Simulation summary

Compound & Space group & Case & Functional & Remark & Result & experiment \\
\hline
V2MnFe & P4/mmm & (110) surface, 6.0 Å film & PBEsol & doubtful & workfunction 4.8 eV & - \\
orthorhombic La$_{3}$Pb$_{7}$(100) slab & Cmmm & 9.5 Å thick film & PBEsol & - & average nearest-neighbour interatomic distance 3.266 Å; film thickness (nucleus to nucleus) 7.760 Å; smallest interatomic separation 3.109 Å & - \\
Li2MnO2 & P-3m1 & (0001) surface, 5.2 Å film & PW91 & doubtful: it includes the strain energy of another functional's geometry & surface energy per unit area 0.5 J/m^2 & - \\
rhombohedral AuF$_{6}$Li(10$\bar{1}$0) slab & R$\bar{3}$ & 5.8 Å thick film & HSE06@PBE & - & calculated direct band gap 2.882 eV & - \\
Ge2SiC & P-4m2 & P substituting for Ge, 1 in 16 & r2SCAN & - & electronic density of states near the Fermi level (within about 0.4 eV) 0.108 states/eV per atom & - \\
triclinic B$_{2}$H$_{2}$In$_{2}$KO$_{18}$P$_{4}$Rb & P1 & - & SevenNet-l3i5 (machine-learned potential) & - & bulk modulus B 53 GPa & - \\
Cu2Sb & P4/nmm & (001) surface, 12.3 Å film & PBE+D3(BJ) & - & workfunction 4.4 eV & - \\
Na4TlF4Br & C2/m & - & BLYP & - & calculated band gap 0.6 eV & - \\
anatase HfO$_{2}$(001) slab & - & 5.3 Å thick film & r2SCAN & - & electron affinity 1.8 eV & HfO2 (phase not stated): electron affinity 2.7 eV \\
trigonal MoN$_{2}$Ti & P$\bar{3}$m1 & hafnium on the titanium site ($\mathrm{Hf_{Ti}}$), 1/9 substitution & PBEsol & - & electronic density of states near the Fermi level (within about 0.4 eV) 0.340 states/eV per atom & - \\
monoclinic GeHfSi$_{3}$Ti(100) slab & C2 & 8.6 Å thick film & r2SCAN & - & workfunction 4.1 eV & - \\
monoclinic CNNbTa & Pm & neutral niobium vacancy ($\mathrm{V_{Nb}}$) (site 1 of 3), 24-atom supercell & PBEsol & - & electronic density of states near the Fermi level (within about 0.4 eV) 0.337 states/eV per atom & - \\
CuTe & - & 2D slab & LDA & - & electronic density of states near the Fermi level (within about 0.4 eV) 0.322 states/eV per atom & - \\
GeSi2N4 & Pm & - & PBE0@PBE & - & calculated largest gap near E$_{F}$ 5.782 eV; calculated HOMO-LUMO energy gap ΔE$_{HL}$ 5.782 eV & - \\
ZrTiO4 & Pmn21 & (100) surface, 7.8 Å film & PBEsol & - & average nearest-neighbour interatomic distance 1.851 Å; film thickness (nucleus to nucleus) 6.218 Å; smallest interatomic separation 1.791 Å & - \\
monoclinic HfN$_{2}$Zr & Pm & neutral hafnium vacancy ($\mathrm{V_{Hf}}$) (site 1 of 3), 24-atom supercell & r2SCAN & - & electronic density of states near the Fermi level (within about 0.4 eV) 0.252 states/eV per atom & - \\